According to DFT-r2SCAN, an O atom (bonded to 1 In and 3 Zn; 3.26 Å from the defect) at an O vacancy (charge 0; the missing O was bonded to 1 In and 3 Zn; nearest metals In at 1.5 Å, Zn at 1.5 Å, Zn at 2.4 Å, Zn at 2.9 Å and In at 3.5 Å) in a-InGaZnO (In:Ga:Zn = 5:1:6) (remark: such values missed their lab check; a learned potential made the glass; it may ionize in a larger cell) has a C_Q(¹⁷O) of 2.37 MHz and an electric field gradient asymmetry parameter of 0.29.
At the r2SCAN-D4/SMD//B3LYP-D4 level, Ge-O bond breaking by HF(aq) plus H3O⁺(aq) in GeO2 modeled as a Ge(OH)3-OGeH3 cluster (3 further explicit waters, etchant at 1 mol/L, its parts already together, a second alternative to the lowest path found, associative path) (remark: this method missed its lab check) shows an activation free energy at 25 °C (largest rise from the reactants or any earlier minimum) of 32.9 kJ/mol.